With GGA-PBEsol, we obtain for the (001) surface of tetragonal zirconium silicide Zr₃Si in P4₂/n a surface energy γ of 1.94 J/m2. With r²SCAN, we obtain for the (114) surface of tetragonal nickel zinc silicide Ni₅Zn₂Si in I4/mmm (spin-paired calculation) a surface energy γ of 1.71 J/m2.